Simulation summary

formula; symmetry; case; theory; remark; result
InP(110) (clean surface); -; O atom (bonded to P of the surface) of reacted N2O (split into N2 (with no bond to the surface) and O (on P)), adsorbed at an areal density of 0.68/nm²; PBEsol ΔSCF on r2SCAN+rVV10 geometries; "its lab check passed, but had no case like this; other products may be lower"; E_B(O 1s) (adsorbate-free surface E_vac = 0, calibrated to one experimental line) 534.22 eV
AlN(0001) with 75% F coverage relative to the top-layer Al sites; -; Al atom (bonded to 3 C, and to F of the surface) of intact adsorbed AlMe3, adsorbed at an areal density of 1.00/nm²; r2SCAN ΔSCF on r2SCAN+rVV10 geometries; "its lab check passed, but had no case like this; the slab has an unscreened polarization field; a bond of the surface opens"; final-state contribution to the Al 2p3/2 core-level shift relative to the substrate peak 0.56 eV
HfO2 in the polar orthorhombic Pca2_1 structure with S substituted on 1.56% of the anion sites; -; σ = 0, Hf32O63S supercell; HSE06; -; "mean static relative permittivity at constant strain 21.3; low-frequency dielectric constant along [100], the long axis, at constant strain 18.9; b-axis static k value at fixed strain 23.1; static dielectric constant along the polar c axis at fixed strain 22.0"
MFM capacitor at 0 V (ferroelectric: tetragonal P4mm BaTiO3 (001), both electrodes: Ag (001)); -; N = 17 cation planes, BaO-ended film, epitaxially strained fcc Ag electrodes, abrupt interfaces, one polar domain; PBEsol in Quantum ESPRESSO on r2SCAN+rVV10 geometries; "the same calculation in HSE06 missed its lab check; sensitive to the k-mesh"; "electron barrier Φ_e at the interface with negative bound polarization charge 1.11 eV; electron barrier Φ_e at the interface with positive bound polarization charge 0.42 eV; depth of the valence-band maximum below the electrode Fermi level (P away from the interface) 0.70 eV; φ_Bp at the interface where P points from the film into the electrode 1.39 eV"
initially bare Rh(111), after adsorbing 5.4 N per nm²; -; reaction NH3(g) → N(surface) + 3/2 H2(g), 0.75 nm² cell; rev-vdW-DF2//r2SCAN+rVV10; "r2SCAN+rVV10 missed its lab check; r2SCAN+rVV10's magnetism here may be an artefact"; average reaction energy from zero to this coverage 0.49 eV
amorphous GeO2 network; -; reaction Ge-O + HCl → Ge-Cl + H-O of one molecule with one Ge-O bond, transition state for one 1.75 Å Ge–O bond chosen for a low TS energy, attacked Ge bonded to 4 O, leaving O bonded to 2 Ge with a bond angle of 128°; r2SCAN+rVV10; "a learned potential made the glass; other bonds change too; the highest of 2 saddles; a higher saddle may lie on the way"; "r(Ge_attacked–O_leaving) 2.01 Å; Ge–Cl distance (attacked atom to the molecule's Cl) 2.28 Å; d(Cl_molecule–H_transferred) 2.53 Å; interatomic distance between the departing O and the migrating H 0.99 Å"
In-Zn-O in the amorphous phase (In:Zn at. ratio 2:1); -; "O atom (bonded to 3 In; to 3 In and 1 Zn without the defect; 2.75 Å from the defect) at an O vacancy (charge 0; the missing O was bonded to 3 In; nearest metals In at 1.7 Å, In at 2.3 Å, In at 2.5 Å, In at 3.0 Å and In at 3.2 Å)"; r2SCAN; "not checked against measurements; a learned potential made the glass; the structure isn't a minimum in HSE06; with the core hole its sign may differ"; "O 1s binding energy shift without final-state effects, relative to the O average in the defect-free film -0.20 eV; O 1s BE shift (initial state only, same atom, defective minus pristine) 0.10 eV"
one H atom captured in an O vacancy in a-InSnZnO_x (In:Sn:Zn = 3:1:2); -; averaged over sites; r2SCAN; "a learned potential made the glass; not checked against measurements; leaves out levels buried in the valence band, so may be too shallow; some of its traps are shallow in r2SCAN, and may ionise in a larger cell"; occupied Kohn–Sham defect level relative to the CBM, q = -1 0.08 eV
OH adsorbed on fluorinated wurtzite ZnO(0001), with 5.6 bridging F per nm²; -; intact molecule, surface coverage 0.92 nm^-2; r2SCAN+rVV10; "the program warned about an electronic state; a self-trapped state could be lower; the gap nearly closes, so it's sensitive to the cell and method; the slab has an unscreened polarization field"; "Q_Bader(adsorbate), net -0.65 e; change in vacuum level on adsorption -0.02 eV; absolute net spin population of the adsorbate from Hirshfeld analysis 0.01 μB"
silicon; -; substitutional Se dopant, charge-neutral; HSE06 (partly with r2SCAN force constants) + T-matrix and Boltzmann transport; "the same calculation in r2SCAN missed its lab check; rough, as its electronic state depends on the k-points; the force constants are rough"; "number density of defects degrading the 300 K lattice thermal conductivity by 10% 2.9e+18 cm^-3; number density of defects degrading the 300 K lattice thermal conductivity by 50% 5.5e+19 cm^-3"
In-Ga-Zn oxide (amorphous, 3:2:1 metal atomic ratio); -; "Ga atom (bonded to 4 O; 3.69 Å from the defect) at interstitial H (charge -1; as a hydroxyl; nearest metals In at 2.6 Å, Zn at 2.6 Å, In at 2.7 Å, Ga at 2.8 Å and Ga at 3.0 Å)"; r2SCAN; "not checked against measurements; a learned potential made the glass; it may ionize in a larger cell; metals trap two of the electrons, and in HSE06 such forms are almost never as stable as charge +1; without the cell's charged background, about 0.2 eV higher per unit of positive charge; with the core hole its sign may differ"; "Ga 1s binding energy shift without final-state effects, relative to the Ga average in the defect-free film -0.08 eV; Ga 1s BE shift (initial state only, same atom, defective minus pristine) -0.01 eV"
TaSi2; P6222; free-standing 0.97 nm diameter [10-10] nanowire, 42 atoms per repeat, as Ta14Si28; PBEsol on rescaled r2SCAN geometries; "this method missed its lab check on elements' work functions; partly reconstructed from the ideal cut"; WF 4.41 eV
5-atom Bi cluster on β-Si3N4(10-10) with 4.5 NH2 and 4.5 NH per nm²; -; most stable structure located, not reacted with the substrate; rev-vdW-DF2; the same calculation in r2SCAN+rVV10 missed its lab check; "binding energy per atom relative to isolated adatoms (positive = bound) 1.93 eV; dissociation energy for loss of one atom as an isolated adatom 1.30 eV; cohesive energy per atom of the adsorbed cluster, including its bonding to the surface, vs. free atoms (positive = bound) 2.26 eV; E_frag (3 + 2 atoms, fragments adsorbed) 1.35 eV"
4H-silicon carbide; -; H replacing C, polytype 4H, site C(k), defect charge -1, H off-site after relaxation, free-carrier scattering excluded, 1E20 defects/cm3; HSE06 (partly with r2SCAN force constants) + T-matrix and Boltzmann transport; "the same calculation in r2SCAN missed its lab check on dopants that give free carriers; the defect's scattering is probably a little low; from a small supercell, whose images affect the defect strongly; rough, as an atom is too loosely held to be harmonic"; "mean defect scattering rate of 2 THz phonons 63 ns⁻¹; mean defect scattering rate of 3 THz phonons 300 ns⁻¹; mean defect scattering rate of 4 THz phonons 87 ns⁻¹; mean defect scattering rate of 6 THz phonons 160 ns⁻¹; mean defect scattering rate of 8 THz phonons 130 ns⁻¹; mean defect scattering rate of 12 THz phonons 140 ns⁻¹"
wurtzite ZnO alloyed with Na and Al at 4.17% and 4.17% of the cation sites, respectively; -; stress-free, one Zn44Na2Al2O48 SQS, homogeneous ferroelectric reversal along the path through the layered-hexagonal nonpolar reference; PBEsol; "the same calculation in r2SCAN+rVV10 missed its lab check; real films switch at far lower fields"; "forward intrinsic coercive field (maximum-slope estimate from the switching path) 19.3 MV/cm; backward-switching intrinsic E_c, from the steepest gradient of the energy–polarization path 19.3 MV/cm"
bare TiN(111), ending in Ti; -; "surface Ti atom (bonded to 3 N, and to 3 O of the adsorbate; 0.1 Å above the adsorbate-free surface's top heavy atom) beside reacted RuO4 (split into Ru (on Ti) and 4 × O (on Ti)), adsorbed at an areal density of 1.08/nm²"; r2SCAN+rVV10; other products may be lower; "d_min(Ti–N) 2.14 Å; largest bonded Ti–N distance 2.15 Å; shortest Ti–O_ads bond distance 1.96 Å; maximum Ti–O bond distance to the adsorbate 1.99 Å"
TiRuP; P-62m; (11-20)-oriented single crystal, current direction [0001], completely diffuse boundary scattering at the surfaces; RPBE + a Boltzmann size-effect model; "not checked against measurements; its bulk resistivity comes from a calculation that missed its lab check; the phonons aren't converged; the lattice has imaginary phonons at 295 K in one or more functionals; the mean free path is too short for Boltzmann transport to be reliable"; "thin-film resistivity at 295 K and 5 nm thickness 202 μΩ cm; thin-film resistivity at 295 K and 10 nm thickness 200 μΩ cm; thin-film resistivity at 295 K and 20 nm thickness 199 μΩ cm"
GaAs (F-43m) with Mn replacing 3.12% of the Ga atoms (6.9×10²⁰ cm⁻³); -; periodic dopant array, charge state q = 0, cell fixed to the undoped r2SCAN lattice, local symmetry -43m, no SOC; r2SCAN; not checked against measurements; "E_c(L) − E_CBM in the undoped host 0.409 eV; doping-induced shift of the L valley relative to the conduction band edge -0.002 eV"
amorphous In-Ga-Zn oxide (In:Ga:Zn = 2:3:1); -; "Zn atom (with a share of the trapped electrons; neighbours O at 1.94, 1.99 and 2.00 Å; nearest metal In at 2.82 Å; 3.69 Å from the defect) at interstitial H (charge -1; as a hydroxyl; nearest metals Ga at 2.5 Å, In at 2.7 Å, In at 2.8 Å, In at 3.0 Å and Ga at 3.0 Å)"; HSE06 on r2SCAN geometries; "such values missed their lab check; a learned potential made the glass; it may ionize in a larger cell; metals trap two of the electrons, and in HSE06 such forms are almost never as stable as charge +1"; "C_Q (e²qQ/h) of ⁶⁷Zn 23.5 MHz; EFG tensor asymmetry 0.58"
SiH3SiH2 adsorbed on Si-terminated CoSi2(111) precovered with 9.0 Cl per nm²; -; 1.12 nm² cell; r2SCAN+rVV10//rev-vdW-DF2; "the same calculation in rev-vdW-DF2 missed its lab check on clean surfaces; the layer rearranges into a higher form than its reference, and a lower one may exist; an adsorbed state may be short-lived; a bond is so stretched that an adsorbate may be little more than its pieces; may include a further rebuilding of the surface; the clean surface was searched harder than the layer"; coverage-induced change in adsorption energy from the clean surface (positive if weaker) 2.04 eV
luzonite Ga3AlAs4; P-43m; Ca on Ga's site, an ordered alloy; HSE06; not checked against measurements; zero-phonon transition energy for electron capture by the q = 0 defect 1.50 eV
reaction iPr-amd* → CH3CH(CH3)NC(CH3)NC(CH3)CH3* + H* on Al-terminated Ni2Al3(10-11); -; iPr-amd: N,N'-diisopropylacetamidinate; optB88-vdW//rev-vdW-DF2; not checked against measurements; ΔE_rxn (species adsorbed separately) -0.19 eV
decomposition of surface-bound MoBr4 to surface-bound MoBr3 and Br on Mo(110) with 3.6 coadsorbed C2H5 per nm²; -; 1.12 nm² surface supercell; RPBE//rev-vdW-DF2; "the saddle has no imaginary mode on a rigid slab; the clean surface's value is doubtful; an earlier saddle may be higher; further bonds break past the saddle"; ΔE_TS relative to the clean surface (gas-phase reference for both) 2.16 eV
a 5-atom Ni cluster on bare RuO2(110); -; lowest form found, unreacted with the surface; PBEsol; "the same calculation in r2SCAN+rVV10 missed its lab check; the slab's magnetism may be an artefact"; "E_f/atom, referenced to the bulk metal 0.98 eV; cohesive energy per atom of the adsorbed cluster, including its bonding to the surface, vs. free atoms (positive = bound) 4.48 eV"
interstitial H near the interface of HfO2/SiO2 on Si(110); -; 0.6 Å into the Si from interface 1, the upper (110) face of Si against SiO2, bonded to 1 Si at charge +1, bonded to 1 Si at charge -1; HSE06; "one site in one model; a metastable level; its depth differs with its charge; this method missed its lab check"; "thermodynamic transition level ε(0/-1) relative to the Si valence band maximum 0.56 eV; E_C − E_t (0/-1, Si) 0.56 eV; (0/-1) charge transition level above the a-SiO2 VBM 4.10 eV; E_CBM(a-SiO2) − ε(0/-1) 3.37 eV; (0/-1) charge transition level above the a-HfO2 VBM 3.42 eV; E_CBM(a-HfO2) − ε(0/-1) 2.14 eV"
Si(NHSiH3)(NH2)2-NHSiH3 + N(CH3)4⁺/OH⁻ reaction in water (Si–N cleavage, silicon nitride cluster model); -; explicit solvation by 3 extra waters, 1 molar etchant in preassociated form, associative channel; ωB97M-V/SMD//B3LYP-D4; "this method missed its lab check; the change with temperature is unreliable; ωB97M-V's Si-N barriers are far below those from measured etch rates"; "ΔG‡ at 80 °C (maximum rise in G from the reactants or any prior minimum) 66.2 kJ/mol; log₁₀(k_TST/s⁻¹) per bond (80 °C, [preassociated etchant] = 1 M) 3.1"
α-cristobalite SiO2(101) slab with 4.9 single Si–OH groups per square nanometer of surface; -; "reaction O-Zr(NEtMe)3* + N2H4 → O-Zr(NEtMe)2(NHNH2)* + HNEtMe (co-reactant's ligand exchange; following O-H* + Zr(NEtMe)4 → O-Zr(NEtMe)3* + HNEtMe; the grafted Zr is bonded to one O and one OH of the surface), 1.63 nm² surface cell"; HSE06-D3(BJ)//r2SCAN+rVV10; "not checked against measurements; other bonds change too"; "energy of reaction ΔE_r (reactants and products both separated) -1.34 eV; pre-desorption reaction energy E_rxn (vs. separated reactants) -1.22 eV"
m-hafnium oxide; -; Ta replacing Hf adjacent to Ba replacing Hf, spin-polarized, total moment 1 μB at charge state +2 and 0 μB at charge state +1; HSE06; "from an extrapolated curve; such barriers missed their lab check, and real ones can be far lower"; classical barrier to electron trapping by the defect in charge state +2, from configuration-coordinate curves 1.78 eV
reaction WO2Cl2(g) + CH3OH(g) → W(s) + CO2(g) + 2 HCl(g) + H2O(g); -; -; r2SCAN+rVV10//rev-vdW-DF2; this method missed its lab check, putting depositions too far uphill; "electronic energy change of the reaction, ΔE 1.60 eV; reaction free energy at 200 °C with each gas at 1 bar 0.28 eV; reaction free energy at 300 °C with each gas at 1 bar 0.04 eV; reaction free energy at 400 °C with each gas at 1 bar -0.20 eV"
IrO2; P42/mnm; dissolved Ta, rich limits set by the pure elements or spontaneous vacancies, ignoring other compounds; r2SCAN; "this method missed its lab check; this route is in doubt"; "equilibrium activation energy for diffusion by the Ir vacancy mechanism, relative to its most stable site (Ir-rich limit) 8.38 eV; activation energy for Ir-vacancy-mediated diffusion at equilibrium under O-rich conditions, referenced to the most stable site 5.52 eV"
an O vacancy with 2 N in place of 2 O beside it near the interface of amorphous La2O3 on amorphous SiO2; -; 1.8 Å into the amorphous La2O3 from interface 1; r2SCAN; "one site in one model; involves a charge at which two N have bonded as N2 or its anion; the defect moves or rebonds away from this site; includes a wider rearrangement of the stack; an unsure charge correction; the same calculation in HSE06 missed its lab check"; "(+6/+5) charge transition level above the a-La2O3 VBM 1.49 eV; (+5/+4) charge transition level above the a-La2O3 VBM 1.82 eV; (+4/+2) charge transition level above the a-La2O3 VBM 1.90 eV; (+2/0) charge transition level above the a-La2O3 VBM 2.70 eV"
aqueous cleavage of the Si-Si bond of SiH(OSiH3)(SiH3)-SiH3 (a cluster model of silicon's native oxide) by acid hydrolysis with H3O⁺; -; with 3 extra water molecules treated explicitly, 1 mol L⁻¹ etchant, direct pathway involving no adduct; PBE0-D3(BJ)/SMD//B3LYP-D4; "this method missed its lab check; probably too high, as the hydronium must stay beside the bond"; "free energy of the pre-reaction complex with respect to the isolated reactants at 25 °C 36.9 kJ/mol; transition-state free energy relative to infinitely separated reactants at 25 °C (Si–O bond forms as Si–Si bond breaks, with 2 H transfers) 161.0 kJ/mol; Gibbs free energy of the product complex relative to the separated reactants at 25 °C -33.8 kJ/mol"